Computed values

## Cu2NiPt (I4/mmm), Zn_{Ni}, 1 of 8 replaced
HSE results
density of states within about 0.4 eV of the Fermi level: 0.458 states/eV per atom

## AgCsS3 (C2/c), Sb_{S} (6-fold site), 1 of 24 replaced
GGA-PBEsol results
remark: doubtful
calculated widest gap near the Fermi level: 0.439 eV

## CoCuS2 (P21/m)
GGA-PBEsol results
remark: doubtful
mean electronic relative permittivity: 20.53
long-wavelength refractive index (mean over directions): 4.530

## Cu2Sc2Si3 (P21/m)
HSE results
density of states within about 0.4 eV of the Fermi level: 0.214 states/eV per atom

## Mo2W3TaN6 (P3m1)
GGA-PBEsol results
density of states within about 0.4 eV of the Fermi level: 0.663 states/eV per atom

## AlCo2Mn (Fm-3m)
r²SCAN-L results
density of states within about 0.4 eV of the Fermi level: 0.689 states/eV per atom
spin polarisation near the Fermi level: 53.07 %
largest spin moment on one atom: 2.736 μB

## AlAg2 (C2/c), (100) slab, 7.1-Å-thick slab
GGA-PBEsol results
density of states within about 0.2 eV of the Fermi level: 0.286 states/eV per atom

## BiRh3Mg3 (R-3m), Ge_{Bi}, 1 of 4 replaced
HISS results
density of states within about 0.4 eV of the Fermi level: 0.270 states/eV per atom

## Ti2Rh (I4/mmm), (110) surface, 6.4 Å film
GGA-PBEsol results
density of states within about 0.2 eV of the Fermi level: 1.512 states/eV per atom

## InZn7Ba2 (C222), La_{Ba}, 1 of 6 replaced
SG4 results
density of states within about 0.4 eV of the Fermi level: 0.603 states/eV per atom

## MnS2O6F2 (P-3), nanosheet, 1 layer thick
r²SCAN+D3(BJ) results
remark: doubtful
mean electron effective mass: 8.13 m_e

## NbTi (P4/mmm), (110) slab, 9.7-Å-thick slab
HSE results
calculated band gap: 0.00 eV